First-principles data

ordered NiZr0.625Ti0.375 (No. 139), +2.25% shear strain between [100] and [001] | OFR2 | electronic DOS in a window of about ±0.4 eV centered on the Fermi energy: 1.117 states/eV per atom
ordered Ba2AuSb0.5P0.5 (No. 10), on the lattice of Ba4Au2AsP | GGA-PBEsol | compression modulus: 33 GPa